First-principles data

Si migration by the vacancy mechanism in NbC (Fm-3m) (on Nb's site, paired with a vacancy of Nb, rich limits set by the pure elements or spontaneous vacancies, ignoring other compounds) was studied in optB86b-vdW on r2SCAN geometries (remark: the same calculation in r2SCAN missed its lab check; diffusion in real samples may be far faster), where its activation energy for diffusion including vacancy formation in the niobium-rich limit equals 7.44 eV and its activation energy for diffusion including vacancy formation in the carbon-rich limit equals 7.31 eV.
Within DD-PBE0 on HSE06 geometries, W_Zr in monoclinic zirconia (charge +1, spin 1/2, about C1 symmetry, nucleus: W with 7 O at 1.91 to 2.24 Å, part of the defect and with the most spin) (remark: transition-metal guests' couplings missed their lab check; the orbital term is left out, and may be large; the isotropic part lacks core polarization) is found to have a b(¹⁸³W) (hyperfine tensor with A∥ = a + 2b) of 35.8 MHz.
gaseous As(tBu) (name: (tert-butyl)arsenic) was studied in binary-encounter-Bethe (BEB) theory on G0W0 levels//ωB97X-D3(BJ) (remark: not checked against measurements), where its k_ion (Maxwellian electrons, kBT = 2 eV) equals 6.9e-16 m³/s, its k_ion (Maxwellian electrons, kBT = 3 eV) equals 4.6e-15 m³/s, its k_ion (Maxwellian electrons, kBT = 5 eV) equals 2.6e-14 m³/s and its k_ion (Maxwellian electrons, kBT = 10 eV) equals 1.2e-13 m³/s.
O on P's site next to P on In's site in zinc-blende InP (F-43m) (charge +3, C3v symmetry, local vibrational mode: the 2nd highest of 5 found about its light atoms, 2-fold degenerate) was studied in RPBE at r2SCAN's lattice, where its harmonic wavenumber for a supercell of 64 lattice sites with single-k-point sampling equals 413 cm-1.
Within HSE06 + transition-state theory with r2SCAN prefactors, an interstitial O2 molecule in amorphous InGaZnO4 (cooled at 3 K/ps) (mean over sites beside voids) (remark: a learned potential made the glass; not checked against measurements; it may sooner change its charge at most sites; a lower hop is often missed; one hop doesn't show how mobile it is) is found to have a log10 of the lowest-energy-barrier O2 hop rate per second at 100 °C (charge 0) of -10.8, a log10 of the lowest-energy-barrier O2 hop rate per second at 250 °C (charge 0) of -4.3 and a log10 of the lowest-energy-barrier O2 hop rate per second at 400 °C (charge 0) of -0.6.
Within HSE06, the Zr_Hf–Ca_Hf complex in monoclinic hafnium oxide (charge -1, spin 1/2, about C1 symmetry, nucleus: O with 1 O at 2.13 Å and 4 Hf at 2.21 to 2.34 Å, 2.13 Å from the atom with the most spin) (remark: this charge is never the stable one) is found to have an oxygen-17 hyperfine interaction tensor eigenvalue closest to zero of -13.3 MHz, a ¹⁷O principal hyperfine coupling constant (middle by magnitude) of -14.0 MHz, an oxygen-17 hyperfine interaction tensor eigenvalue farthest from zero of -185 MHz and a core contribution to the ¹⁷O Fermi contact term of 48.8 MHz.
The W_Hf–C_O complex in HfZrO4 (HZO) (#7) (polar orthorhombic phase, Hf and Zr in alternate (001) planes, charge -1, spin 1/2, on the O site with 1 Hf and 2 Zr at a mean 2.11 Å, about C1 symmetry, nucleus: Zr with 6 O at 2.05 to 2.25 Å and 1 C at 2.22 Å, 3.17 Å from the atom with the most spin) was studied in PBEsol on HSE06 geometries (remark: hardly checked against measurements for such a metal; the isotropic part is numerically unsure by about 3 MHz; the isotropic part lacks core polarization), where its ⁹¹Zr isotropic hyperfine coupling constant equals 9.11 MHz.
Pd in solid solution in orthorhombic Mo2C (dimolybdenum carbide) (#60) (chemical potentials bounded by the elemental phases or spontaneous vacancy formation, competing compounds not considered) was studied in RPBE on r2SCAN geometries (remark: not checked against measurements), where its equilibrium activation energy for diffusion by the interstitial mechanism, relative to its most stable site (Mo-rich limit) equals 4.63 eV and its equilibrium activation energy for diffusion by the interstitial mechanism, relative to its most stable site (C-rich limit) equals 4.90 eV.
Within transition-state theory with Eckart tunneling on PBE0-D3(BJ)//ωB97X-D3(BJ), gas-phase abstraction from InCl3 by GeH3 to form InCl2 and GeH3Cl (remark: overstated, as the saddle lies below the reactants) is found to have a base-10 logarithm of the limiting high-pressure rate constant k∞ in cm³ molecule⁻¹ s⁻¹ at 100 °C of -11.0, a base-10 logarithm of the limiting high-pressure rate constant k∞ in cm³ molecule⁻¹ s⁻¹ at 200 °C of -11.4, a base-10 logarithm of the limiting high-pressure rate constant k∞ in cm³ molecule⁻¹ s⁻¹ at 300 °C of -11.7 and a base-10 logarithm of the limiting high-pressure rate constant k∞ in cm³ molecule⁻¹ s⁻¹ at 400 °C of -11.9.
the reaction O2* → 2 O* on Ir(211) precovered with 1.6 (Cp) per nm² (1.82 nm² cell) was studied in optB88-vdW//rev-vdW-DF2 (remark: the same calculation in rev-vdW-DF2 missed its lab check on clean surfaces' barriers; any barrier to entering the layer is left out), where its saddle-point energy with respect to the gaseous reactant equals -2.64 eV.
Within rev-vdW-DF2, adsorbed SiBr on Si-terminated Mo5Si3(110) (remark: this method missed its lab check) is found to have an E_form (ref. SiH4(g), HBr(g), H2(g)) of -1.55 eV.
The Mn-Mn pair (Mn on Ru's site) in Ru (P63/mmc) (96-site supercell, 2.67 Å apart, on lattice sites 2.65 Å apart, sharing 4 host neighbours, antiparallel moments) was studied in r²SCAN, where its change in total relaxation volume on association of the two defects equals 0.1 Å^3, its maximum host-atom displacement equals 0.01 angstrom, its partial charge on manganese from Bader analysis equals 0.66 e, its shortest Mn-Ru interatomic distance equals 2.64 angstrom and its distance of the manganese atom from its nominal lattice position equals 0.01 angstrom.
Within r²SCAN, Cl_i defect in amorphous Ga-Zn oxide, cation ratio Ga:Zn = 1:5 (at a site where it rests at charge -1 as a chloride ion, with Cl bonded to Zn at 2.33 Å, Zn at 2.54 Å, Zn at 2.66 Å, Zn at 2.82 Å, Fermi level at the conduction band minimum, against ½Cl2) (remark: a learned potential made the glass; not checked against measurements; one site in one model; includes a lasting rearrangement of the glass) is found to have an E^f (q = -1) of -1.38 eV.
an O vacancy with added 2 F near the interface of orthorhombic HfO2(100) on amorphous SiO2 (0.7 Å into the orthorhombic HfO2 from interface 1) was studied in HISS (remark: one site in one model; a lower state of another sort isn't counted; includes a wider rearrangement of the stack; not checked against measurements), where its passivation reaction energy with F2 molecules as atom reservoir (exothermic if negative), Fermi level at midgap of orthorhombic HfO2 equals -7.10 eV and its passivation reaction energy (negative if exothermic) from 2 HF, releasing H2 (Fermi level at mid-gap of orthorhombic HfO2) equals -1.02 eV.
Within HSE06, Ni_Si in sinoite (disilicon dinitride oxide) (charge -1, spin 3/2, about C1 symmetry, nucleus: Si with 1 O at 1.59 Å and 3 N at 1.73 to 1.74 Å, 3.15 Å from the atom with the most spin) is found to have a N↑ − N↓ in the atom's Voronoi cell of 0.010 electrons, a Ns↑ − Ns↓ in the atom's PAW sphere of 0.002 electrons, a net p-electron spin within the atom's projector augmented-wave sphere of 0.004 electrons and a d-orbital spin population in the atom's PAW sphere of 0.005 electrons.
Within r2SCAN+rVV10 + harmonic transition-state theory on rescaled rev-vdW-DF2 geometries and vibrations, N diffusion toward the bulk at the Nb(110) surface (1.6 × 10¹⁴ N atoms/cm², migration from the most favorable site no deeper than 2.15 Å to the most favorable one 2.15–4.3 Å deep) (remark: the same calculation in rev-vdW-DF2 missed its lab check) is found to have a log₁₀(k/s⁻¹) at 200 °C of -4.0, a log₁₀(k/s⁻¹) at 300 °C of -1.0 and a log₁₀(k/s⁻¹) at 400 °C of 1.1.
a polar o-phase (Pca21) ZrO2 (001) film with 6 layers of metal ions and vacuum on both sides (polar c axis, 1×2 cell, 2 OH⁻ on the P+ face and 2 H⁺ on the P− face, 2 Ga_Zr + 1 V_O per 53 Å² cell, Ga in the outermost cation layer of the P− face) was studied in r2SCAN on r2SCAN+rVV10 geometries (remark: the same calculation in r2SCAN+rVV10 missed its lab check; the doped film is only metastable with the dopants in the middle; includes a rearrangement of a face with the dopants in the middle), where its Ga segregation energy from the middle of the slab, negative values favourable equals -0.691 eV per Ga.
Within B3LYP-D4/C-PCM with 12 explicit outer waters, aqueous [SbF4(OH)]²⁻ (square pyramidal, singlet) is found to have a d_avg(Sb–F) of 2.211 angstrom, a Sb–O(H) bond length (avg.) of 2.008 angstrom, a number of hydrogen bonds accepted from the solute by outer-shell water molecules of 1 and a number of hydrogen bonds accepted from outer-sphere water molecules of 8.
An O atom (bonded to 2 Ga and 1 Zn; 3.27 Å from the defect) at an O vacancy (charge +2; the missing O was bonded to 3 Ga; nearest metals Ga at 2.6 Å, Ga at 2.7 Å, Ga at 2.8 Å, Ga at 3.0 Å and Ga at 3.4 Å) in gallium zinc oxide (amorphous, 5 Ga per 1 Zn) was studied in r²SCAN (remark: such values missed their lab check; a learned potential made the glass; the sign means little, as η is near 1), where its ¹⁷O quadrupolar coupling constant C_Q equals -5.54 MHz and its electric field gradient asymmetry parameter equals 0.98.
A Ga atom (bonded to 5 O; 3.17 Å from the defect) at interstitial H (charge +1; as a hydroxyl; nearest metals Ga at 2.3 Å, Zn at 2.5 Å, Zn at 2.5 Å, Ga at 2.9 Å and Ga at 3.1 Å) in gallium zinc oxide (amorphous, 2 Ga per 1 Zn) was studied in LAK on r2SCAN geometries (remark: such values missed their lab check; a learned potential made the glass; the sign means little, as η is near 1), where its gallium-71 quadrupolar coupling C_Q equals 21.2 MHz.
The reaction Cu* + Cl* + Hdmae(g) → Cu(dmae)* + HCl(g) (dmae = 2-dimethylaminoethoxide) at a top Cu atom (originally bonded to 4 Cl) on CuCl2(001) slab (lateral cell area of 1.67 nm²) was studied in r2SCAN+rVV10 (remark: not checked against measurements; a lower magnetic state may exist), where its reaction energy ΔE for taking up the ligand equals 0.09 eV.
Within r2SCAN on r2SCAN+rVV10 geometries, the reaction Si-O + H2 → Si-H + H-O of one molecule with one Si-O bond in amorphous ZrSiO4 (at one 1.59 Å bond picked for a low transition state, with the attacked Si bonded to 4 O, and the leaving O to 1 Si and 1 Zr at an angle of 126° to the bond) (remark: barely checked against measurements; a learned potential made the glass; other bonds change too; probably about 0.2 eV too low, to judge by coupled cluster on molecules; the search is unsure in glasses with a metal; the highest of 2 saddles; the attacked bond doesn't fully break) is found to have a reaction barrier measured from the free molecule and the empty glass of 1.55 eV and an activation barrier ΔE‡ referenced to the molecule's most stable precursor state at the bond of 1.38 eV.
wurtzite GaN with Zn on 16.7% of the cation sites and Sn on 16.7% of the cation sites (stress-free, one quasi-random Ga32Zn8Sn8N48 cell) was studied in HSE06 on r2SCAN+rVV10 geometries (remark: this method missed its lab check), where its calculated energy gap (counting any defect levels) equals 1.6 eV.
Within PBEsol ΔSCF on HSE06 geometries, an N atom (bonded to 1 N at 1.64 Å, 2 Si at 1.77 to 1.82 Å and 1 Ga at 2.06 Å; 2.7 Å from the defect's centre; 1.4 Å into the amorphous Si3N4 from the interface at the metal face (0001) of Al0.25Ga0.75N) at an N dangling bond (backed by two Si and one Ga) (charge +1; 1.3 Å into the amorphous Si3N4 from the interface at the metal face (0001) of Al0.25Ga0.75N) in a stack of Si3N4 on polar-face Al0.25Ga0.75N (remark: atoms' shifts narrowly missed their lab check; one small model of the interface; includes a wider rearrangement of the stack; includes this model's interface dipole) is found to have a ΔBE(N 1s) vs. the interior average of defect-free Al0.25Ga0.75N of 1.86 eV, a N 1s binding energy shift due to initial-state effects, relative to the line averaged over the Al0.25Ga0.75N interior before the defect is introduced of 1.76 eV and a final-state contribution to the N 1s binding-energy shift relative to the mean line inside defect-free Al0.25Ga0.75N of 0.10 eV.